Task: estimate the HSE06-D3(BJ)//r2SCAN+rVV10 result for the reaction [C6H6N]* + MoCl5 → Cl* + [C6H6N]MoCl4 at a full inhibitor layer of aniline (bound by aniline + OH* → C6H6N* + H2O; 4.6 per nm²) on OH-covered m-HfO₂(1̄11) (terminal hydroxyls: 2.3 nm⁻², bridging hydroxyls: 2.3 nm⁻²) (lateral cell area: 1.31 nm²) (remark: not checked against measurements).
Answer: reaction energy (from the separated reactants to the adsorbed products) -1.64 eV

Task: estimate the rev-vdW-DF2//r2SCAN+rVV10 result for the reaction Ru(tmm)(CO)3 → Ru(tmm)(CO)2* + CO* (Ru(tmm)(CO)3 = tricarbonyl(trimethylenemethane)ruthenium) at a full inhibitor layer of FC6H4NH2 (bound by FC6H4NH2 → C6H5NF* + ½ H2; 2.5 per nm²), less one molecule per cell, on Ru (0001), bare (lateral cell area: 1.57 nm²) (remark: not checked against measurements).
Answer: reaction energy (from the separated reactants to the adsorbed products) -2.85 eV

Q: What does r2SCAN+rVV10 give for the reaction O-H* + Hf(NEtMe)4 → O-Hf(NEtMe)3* + HNEtMe (Hf(NEtMe)4 = tetrakis(ethylmethylamido)hafnium) on α-cristobalite SiO₂(101) with 4.9 Q³ silanols per nm² (lateral cell area: 1.63 nm²) (remark: not checked against measurements)?
A: The reaction energy (from the separated reactants to the adsorbed products) is -2.60 eV, the reaction energy (from the separated reactants to the separated products) is -1.77 eV and the desorption energy of the gaseous product is 0.83 eV.

Task: estimate the rev-vdW-DF2//r2SCAN+rVV10 result for the reaction Ru(cymene)(chd·H)* + H2 → RuH(cymene)* + chd·H2 on Si(100)-(2×1), with one H on each dimer atom, carrying the product of Si-H* + Ru(cymene)(chd) → Si-Ru(cymene)(chd·H)* (lateral cell area: 1.18 nm²) (remark: not checked against measurements; the precursor's own reaction is doubtful).
Answer: reaction energy (from the separated reactants to the separated products) -0.40 eV

Task: estimate the optB88-vdW//r2SCAN+rVV10 result for the reaction MoH2(C5H5)* + H2 → MoH3* + CpH on amorphous WO3 with 4.1 OH per nm² (a model of tungsten's native oxide), carrying the product of O-H* + MoCp2H2 → O-MoH2(C5H5)* + CpH (lateral cell area: 1.46 nm²) (remark: not checked against measurements; one patch of a glass that a learned potential made).
Answer: reaction energy (from the separated reactants to the separated products) 1.67 eV

Task: estimate the rev-vdW-DF2//r2SCAN+rVV10 result for the reaction Ru(cymene)(chd) → Ru(cymene)* + chd (with further changes of bonds; Ru(cymene)(chd) = (1,3-cyclohexadiene)(p-cymene)ruthenium) on TiN(111), with a full layer of O in the places of the next N, and H on one O in three (0.93 nm² cell) (remark: not checked against measurements).
Answer: reaction energy (from the separated reactants to the separated products, with the surface annealed) 0.68 eV

Task: estimate the optB88-vdW//r2SCAN+rVV10 result for the reaction Ru(tmm)(CO)3 → C7H5O3Ru* + H* (by C-H scission; Ru(tmm)(CO)3 = tricarbonyl(trimethylenemethane)ruthenium) at a full inhibitor layer of butanal (bound by butanal → C4H7O* + ½ H2; 5.4 per nm²) on Pt (111), bare (lateral cell area: 1.67 nm²) (remark: not checked against measurements; the inhibitors move aside, over an unknown barrier; the reference layer relaxed to a lower form).
Answer: reaction energy (from the separated reactants to the adsorbed products) 2.32 eV

Q: What does ωB97M-V//r2SCAN+rVV10 give for the reaction Ru(dmbd)(CO)3 → Ru(dmbd)(CO)2* + CO (Ru(dmbd)(CO)3 = tricarbonyl(2,3-dimethylbutadiene)ruthenium) on non-crystalline Al₂O₃ with an areal fluorine density of 7.2 atoms nm⁻² (lateral cell area: 1.11 nm²) (remark: not checked against measurements; one patch of a glass that a learned potential made; the slab has a lower form)?
A: The reaction energy (from the separated reactants to the adsorbed products) is 0.00 eV, the reaction energy (from the separated reactants to the separated products) is 0.19 eV and the desorption energy of the gaseous product is 0.19 eV.

Task: estimate the HSE06-D3(BJ)//r2SCAN+rVV10 result for the reaction Ru(EtCp)2 → C14H17Ru* + H* (by C-H scission; Ru(EtCp)2 = bis(ethylcyclopentadienyl)ruthenium) at a full inhibitor layer of acetic acid (bound by AcOH + OH* → C2H3O2* + H2O; 4.1 per nm²), less one molecule per cell, on amorphous MoO₃ slab with a surface OH density of 4.1 per nm², modeling the native oxide on molybdenum (lateral cell area: 1.46 nm²) (remark: not checked against measurements; a structure isn't fully relaxed; one patch of a glass that a learned potential made; the reference layer relaxed to a lower form).
Answer: reaction energy (from the separated reactants to the adsorbed products) -1.15 eV

Q: What does ωB97M-V//r2SCAN+rVV10 give for the reaction Ru(tmm)(CO)3 → Ru(tmm)(CO)2* + CO (Ru(tmm)(CO)3 = tricarbonyl(trimethylenemethane)ruthenium) at a full inhibitor layer of phenol (bound by phenol → C6H5O* + H*; 1.7 per nm²) on amorphous Si₃N₄, surface groups: 4.3 NH₂/nm² + 4.3 NH/nm² (lateral cell area: 1.16 nm²) (remark: not checked against measurements; its edge-sharing tetrahedra may be unusually reactive; one patch of a glass that a learned potential made; the slab has a lower form)?
A: The reaction energy (from the separated reactants to the adsorbed products) is 0.07 eV and the reaction energy (from the separated reactants to the separated products) is 0.17 eV.

Q: What does optB88-vdW//r2SCAN+rVV10 give for the reaction Hf(NMe2)4 → Hf(NMe2)3* + NMe2* (Hf(NMe2)4 = tetrakis(dimethylamido)hafnium) on bare RuO2(110) (1.18 nm² cell) (remark: not checked against measurements; its electronic state is in doubt; r2SCAN+rVV10's magnetism here may be an artefact)?
A: The reaction energy (from the separated reactants to the adsorbed products, with the surface annealed) is -6.18 eV.

Task: estimate the optB88-vdW//r2SCAN+rVV10 result for the reaction N-H* + Ru(EtCp)2 → N-Ru(EtCp)* + EtCpH (Ru(EtCp)2 = bis(ethylcyclopentadienyl)ruthenium) on θ-TaN(0001), with a full layer of NH in the places of the next N (0.89 nm² cell) (remark: not checked against measurements; its electronic state is in doubt).
Answer: reaction energy (from the separated reactants to the adsorbed products) 0.44 eV, reaction energy (from the separated reactants to the separated products) 1.32 eV, reaction energy (from the separated reactants to the separated products, with the surface annealed) 0.97 eV and desorption energy of the gaseous product 0.89 eV

Q: What does rev-vdW-DF2//r2SCAN+rVV10 give for the reaction Mo(cht)(CO)3 → Mo(cht)(CO)2* + CO* (Mo(cht)(CO)3 = tricarbonyl(cycloheptatriene)molybdenum) at a full inhibitor layer of aniline (bound by aniline → C6H6N* + ½ H2; 2.6 per nm²) on bare Mo(110) (1.54 nm² cell) (remark: not checked against measurements)?
A: The reaction energy (from the separated reactants to the adsorbed products) is -0.16 eV.

Task: estimate the HSE06-D3(BJ)//r2SCAN+rVV10 result for the reaction Ru(cymene)(chd·H)* + H2 → RuH(cymene)* + chd·H2 on a-TiO₂ (4.1 OH nm⁻²) bearing O-Ru(cymene)(chd·H)* from O-H* + Ru(cymene)(chd) → O-Ru(cymene)(chd·H)* (lateral cell area: 1.46 nm²) (remark: not checked against measurements; one patch of a glass that a learned potential made).
Answer: reaction energy (from the separated reactants to the adsorbed products) 0.17 eV, reaction energy (from the separated reactants to the separated products) 1.15 eV, reaction energy (from the separated reactants to the separated products, with the surface annealed) 1.03 eV and desorption energy of the gaseous product 0.98 eV

Q: What does rev-vdW-DF2//r2SCAN+rVV10 give for the reaction O-H* + HfCl4 → O-HfCl3* + HCl on hydroxylated rutile SnO₂(110) carrying 4.7 terminal OH per nm² and 4.7 bridging OH per nm² (lateral cell area: 1.29 nm²) (remark: not checked against measurements; sensitive to the slab's thickness)?
A: The reaction energy (from the separated reactants to the adsorbed products) is -0.86 eV, the reaction energy (from the separated reactants to the separated products) is -0.49 eV and the desorption energy of the gaseous product is 0.37 eV.

Q: What does HSE06-D3(BJ)//r2SCAN+rVV10 give for the reaction RuCp2 → Ru(C5H5)* + C5H5* (RuCp2 = bis(cyclopentadienyl)ruthenium) on hydroxylated wurtzite ZnO(0001), with 5.6 bridging OH per nm² (1.08 nm² cell) (remark: not checked against measurements; the polar slab has an unscreened field)?
A: The reaction energy (from the separated reactants to the adsorbed products) is 0.54 eV.

Q: What does rev-vdW-DF2//r2SCAN+rVV10 give for the reaction MoCl5 → MoCl4* + Cl* on Cu (100), bare (lateral cell area: 1.01 nm²) (remark: not checked against measurements)?
A: The reaction energy (from the separated reactants to the adsorbed products) is -3.41 eV.

Q: What does r2SCAN+rVV10 give for the reaction PC8H19O3* → C8H18 + PHO3* at a full inhibitor layer of octylphosphonic acid (bound by OctPO3H2 → PC8H18O3* + ½ H2; 5.4 per nm²) on W (110), bare (lateral cell area: 1.48 nm²) (remark: this method missed its lab check on layers' densities and losses; other bonds change too; the products may lie far above their lowest places)?
A: The reaction energy (to the adsorbed products) is -0.42 eV.